At the r2SCAN meta-GGA level, NaTlO in P6$_{3}$mc shows a hole mass (harmonic mean over directions) of 1.675 m_e. At the DFT (PBE) level, Li$_{2}$TaNbO$_{6}$ in R3 (under biaxial strain of +1.5% in the (0001) plane) shows a hole mass (harmonic mean over directions) of 2.005 m_e, an energy relative to the unstrained cell of 2.813 meV/atom and a mean in-plane stress, positive in tension of 3.060 GPa. According to GFN1-xTB (tight binding), rutile titanium dioxide (applied [110]–[001] shear of +1.8%) has a hole mass (harmonic mean over directions) of 0.853 m_e, an energy relative to the unstrained cell of 0.962 meV/atom and a shear stress of 1.847 GPa. Measurements on unstrained TiO2 (anatase, I41/amd) find a hole mass of 0.8 m_e (298 K). According to DFT (PBEsol), matlockite-type SrFBr in P4/nmm (-3% uniaxial strain along [110], other dimensions held) (remark: doubtful) has a hole mass (harmonic mean over directions) of 1.116 m_e. At the r2SCAN meta-GGA level, YScInN$_{3}$ in I4mm (+2% (100) biaxial strain, out-of-plane dimension fixed) shows a hole mass (harmonic mean over directions) of 0.397 m_e, an energy relative to the unstrained cell of 13.45 meV/atom and a mean in-plane stress, positive in tension of 7.869 GPa. According to r2SCAN+rVV10, Ga5Al3Se8 in P3m1 (-1% biaxial strain in the (0001) plane) has a hole mass (harmonic mean over directions) of 0.430 m_e. According to DFT (PBEsol), InGa$_{5}$N$_{6}$ in Cm (+1% strain applied along the [100] axis) has a hole mass (harmonic mean over directions) of 0.382 m_e, an energy relative to the unstrained cell of 0.893 meV/atom and a uniaxial stress, positive in tension of 2.441 GPa. At the PBE+D3(BJ) level, K$_{3}$SI in R3 shows a hole mass (harmonic mean over directions) of 1.498 m_e, a shear modulus (Hill average) of 5.42 GPa, a Young's modulus (Hill average) of 14.30 GPa, an elastic constant C11 of 20.60 GPa and an elastic constant C12 of 10.46 GPa. At the PBE+D4 level, Al$_{3}$P$_{2}$As in P3m1 shows a hole mass (harmonic mean over directions) of 0.378 m_e. According to DFT (PBEsol), Si$_{2}$C$_{3}$ in I-4m2 (+1.2% strain applied along the [001] axis) has a hole mass (harmonic mean over directions) of 0.550 m_e, an energy relative to the unstrained cell of 1.717 meV/atom and a uniaxial stress, positive in tension of 5.134 GPa. According to GLLB-SC, WMo3Se8 in Pmm2 has a hole mass (harmonic mean over directions) of 0.998 m_e. At the PBE+D3(BJ) level, CuC$_{5}$N$_{3}$H$_{4}$S in P2$_{1}$ shows a hole mass (harmonic mean over directions) of 1.502 m_e.